Computed values

- PuCm2O5 in R-3m: PBEsol density 12.36 g/cm³, states at Fermi level 0.56 per eV per atom
- tetragonal Lu$_{2}$HfH$_{2}$O$_{4}$ in P4$_{2}$/nmc, No. 137: HSE06 calculated band gap 4.07 eV